Calculated properties

rVV10 predicts that a substitutional P impurity at the S site (site 5 of 5) in ordered Hf$_{0.5}$Zr$_{0.5}$S$_{1.25}$Se$_{0.75}$ (P3m1) (1 in every 15 substituted) has a ΔE$_{sub}$ of 2.69 eV. PET-MAD-S 1.6 (machine-learned potential) gives P substituting for S (site 3 of 4) in Pb7SnS8 (P4/mmm) (1 in 16) a ΔE$_{sub}$ of 1.60 eV. rMS-RPBEl predicts that Te substituting for Se (5-fold site) in CaY2Se4 (P2/m) (1 in 16) (remark: doubtful: it includes the strain energy of another functional's geometry) has a ΔE$_{sub}$ of 0.81 eV. PBEsol gives V substituting for Nb in fergusonite LaNbO4 (C2/c) (1 in 4) a ΔE$_{sub}$ of 1.01 eV. SevenNet-l3i5 (machine-learned potential) gives a substitutional Na impurity at the Co site in TaCo$_{2}$ (Fd$\bar{3}$m) (1 in every 16 substituted) a ΔE$_{sub}$ of 3.46 eV. PET-OMAD-S (machine-learned potential) gives a substitutional Cd impurity at the Ga site in Na$_{5}$GaGe$_{2}$ (P2$_{1}$/m) (1 in every 4 substituted) a ΔE$_{sub}$ of 0.42 eV. N12 predicts that a substitutional Co impurity at the Ni site in Mn$_{2}$Rh$_{9}$Ni (P4/mmm) (1 in every 4 substituted) (remark: doubtful: it includes the strain energy of another functional's geometry) has a ΔE$_{sub}$ of -0.06 eV. r2SCAN+rVV10 gives a substitutional Si impurity at the As site in AsNbO$_{4}$ (P$\bar{1}$) (1 in every 6 substituted) a ΔE$_{sub}$ of -1.63 eV.